DFT results

Within r²SCAN on r²SCAN+rVV10 geometries, intact adsorbed ClF3 on hydroxylated α-Al2O3(0001), with 15.3 bridging OH per nm² (coverage 0.73 per nm²) is found to have a change in vacuum level on adsorption (after minus before) of 0.80 eV.
Reacted benzotriazole (split into C6H4N3 (on Hf) and H (on O)) on bare (1̄11) surface of monoclinic HfO₂ (surface concentration Γ = 0.76 nm⁻²) was studied in r²SCAN on r²SCAN+rVV10 geometries (remark: other products may be lower), where its change in vacuum level on adsorption (after minus before) equals -0.33 eV.